First-principles data

Crystal  Symmetry  System  Functional  Remark  Result
lead iron oxide (Pb<sub>2</sub>Fe<sub>2</sub>O<sub>5</sub>)  Pbcn, #60  -  hybrid DFT (HSE06)  -  calculated energy band gap 3.59 eV
magnesium tin fluoride (Mg<sub>2</sub>SnF<sub>6</sub>)  P-31m, #162  -  DFT (r2SCAN)  -  volume 13.5 A^3/atom
LiNiPd2  P4/mmm  -  DFT (r2SCAN)  the magnetic order is undecided  net magnetization 0.36 μB/atom
YAu4P2F  Cmce  -  r2SCAN+rVV10  -  volume 19.4 A^3/atom
dihafnium silicide  I4/mcm, #140  -  a learned potential, quasi-harmonic to first order, on a structure that the potential relaxed and DFT didn't  -  average linear thermal expansion coefficient at 300 K (machine-learning potential) 7.1 ppm/K; mean α<sub>L</sub> (ML potential, 300–1000 K) 7.5 ppm/K; average Grüneisen parameter at 300 K from a machine-learning potential 1.50; constant-volume temperature derivative of pressure at 300 K from a machine-learned force field 3.08 MPa/K; lattice thermal expansion coefficient (1/a)(da/dT) at 300 K with an ML potential 5.5 ppm/K; linear thermal expansion coefficient along the b axis at 300 K from a machine-learned potential 5.5 ppm/K
nickel zinc arsenide (Ni<sub>2</sub>ZnAs<sub>2</sub>)  P3m1, #156  -  r2SCAN+rVV10  -  net magnetization 0.00 μB/atom
MnFe2IrB2  I41md  (114) surface  DFT (r2SCAN)  -  surface energy per unit area 2.33 J m-2
tantalum molybdenum carbide (Ta<sub>5</sub>Mo<sub>2</sub>C<sub>5</sub>)  I4/mmm, #139  (110) slab  DFT (r2SCAN)  -  vacuum work function 4.02 eV